{"compound": "first-layer C_Si antisite with one dangling bond and three C nearest neighbors close to the SiO2 interface on the polar surfaces of 4H-SiC (model 4)", "system": "0.9 Å into the 4H-SiC from interface 1, the Si face, (0001), of 4H-SiC against SiO2, total charge 0, reaction: C-H + HF → C-F + H2", "method": "HISS", "remark": "one path at one site in one model; an end point may not be fully relaxed; more than one step, with one saddle converged; a lower spin state wasn't relaxed; not checked against measurements", "forward barrier [eV]": 4.23, "reverse barrier [eV]": 3.13}